DFT results

Crystal & Symmetry & System & Functional & Electron affinity [eV] \\
\hline
W3MoSe4S4 & P-6m2 & (0001) surface, ending in Se over Mo, from the bulk band edges & HSE06 & 4.16 \\
Cu$_{2}$GaAlO$_{4}$ & P-3m1, No. 164 & (10-10) slab, outermost layer CuO$_{2}$, subsurface GaAl, from the bulk band edges & r2SCAN & 3.54 \\
RbGdSe$_{2}$ & R-3m, No. 166 & (0001) slab, outermost layer half a layer of Rb, subsurface Se, from the bulk band edges & HSE06 & -0.60 \\
Rb$_{2}$Mn$_{3}$O$_{4}$ & C2/c, No. 15 & (110) slab, outermost layer Rb, subsurface O, from the bulk band edges & r2SCAN+U & 0.44 \\
BaCa$_{2}$Se$_{3}$ & P-3m1, No. 164 & (10-10) slab, outermost layer half a layer of BaSe, subsurface CaSe, from the bulk band edges & HSE06 & 2.02 \\
Sr$_{6}$Mg$_{7}$H$_{26}$ & C2/m, No. 12 & (010) slab, outermost layer half a layer of Mg$_{2}$H$_{16}$, subsurface Sr$_{6}$Mg$_{5}$H$_{10}$, from the bulk band edges & HSE06 & 1.95 \\
C$_{4}$H$_{8}$CuN$_{4}$O$_{8}$ & C2/c, No. 15 & (110) slab, outermost layer O, subsurface H, from the bulk band edges & HSE06 & 4.11 \\
Cd$_{3}$Zn$_{2}$TeSe$_{4}$ & Imm2, No. 44 & (152) slab, outermost layer CdZn$_{2}$TeSe$_{3}$, subsurface Cd$_{2}$Se, from the bulk band edges & r2SCAN+rVV10 & 4.67 \\
Al$_{4}$Sb$_{3}$As & P-43m, No. 215 & (210) slab, outermost layer Al, subsurface 2 Sb, from the bulk band edges & r2SCAN+rVV10 & 3.84 \\
LaSc3(BO3)4 & C2/c & (11-1) surface, ending in O over 2 O, from the bulk band edges & HSE06 & 1.25 \\
RbBaMnO$_{4}$ & Pnma, No. 62 & (001) slab, outermost layer Ba, subsurface 2 O, from the bulk band edges & HSE06 & 1.11 \\
Ti$_{6}$Ga$_{2}$O & Fm-3m, No. 225 & (111) slab, outermost layer half a layer of O, subsurface Ti$_{3}$Ga, from the bulk band edges & HSE06 & 4.33 \\
ZnCoPdO$_{4}$ & Imma, No. 74 & (101) slab, outermost layer half a layer of Co, subsurface Zn, from the bulk band edges & r2SCAN & 4.09 \\
CsYMo2O8 & P2/c & (100) surface, ending in half a plane of Cs over O, from the bulk band edges & r2SCAN & 1.27 \\
SrRh$_{2}$O$_{4}$ & Pmmn, No. 59 & (011) slab, outermost layer half a layer of Rh, subsurface 2 O and Sr, from the bulk band edges & HSE06 & 2.02 \\
Ag$_{2}$ZnSiO$_{4}$ & Pc, No. 7 & (011) slab, outermost layer half a layer of Ag, subsurface Ag and O, from the bulk band edges & HSE06 & 4.01 \\
La$_{5}$Gd$_{3}$O$_{12}$ & P1, No. 1 & (01-1) slab, outermost layer O, subsurface LaO$_{2}$, from the bulk band edges & HSE06 & 0.09 \\
Ti$_{2}$Ni$_{2}$GaSb & I-42d, No. 122 & (101) slab, outermost layer TiSb, subsurface Ni and TiGa, from the bulk band edges & HSE06 & 3.95 \\
CsVO$_{2}$(SeO$_{3}$) & P2$_{1}$, No. 4 & (100) slab, outermost layer O, subsurface O, from the bulk band edges & r2SCAN & 3.98 \\
PdTe$_{2}$O$_{5}$ & C2/c, No. 15 & (100) slab, outermost layer Te, subsurface 2 O, from the bulk band edges & r2SCAN+rVV10 & 3.77 \\
Ba$_{2}$Mn(PO$_{4}$)$_{2}$ & P2$_{1}$/c, No. 14 & (001) slab, outermost layer O, subsurface Ba and PO$_{2}$, from the bulk band edges & r2SCAN+U & 0.27 \\
Hf$_{7}$ZrO$_{16}$ & P-1, No. 2 & (001) slab, outermost layer 2 O, subsurface 2 Hf, 2 O, 2 O, 2 Hf, 2 O, 2 O and HfZr, from the bulk band edges & r2SCAN & 2.42 \\
rorisite (CaClF) & - & (103) slab, outermost layer CaCl, subsurface F, from the bulk band edges & r2SCAN & 1.13 \\
Y5Ir2O12 & C2/m & (001) surface, ending in Y over 2 O, from the bulk band edges & r2SCAN & 1.66 \\